Simulation summary

Ti diffusion along the Σ9 (114)[1-10] STGB in bcc Mo; RPBE (remark: the same calculation in r2SCAN missed its lab check); Ti_Mo–V_Mo pair migration barrier along [1-10]: 1.73 eV; Ti_Mo–V_Mo pair migration barrier along [22-1]: 1.79 eV; migration activation energy Em of interstitial(cy) Ti parallel to [1-10]: 1.27 eV; migration activation energy Em of interstitial(cy) Ti parallel to [22-1]: 1.66 eV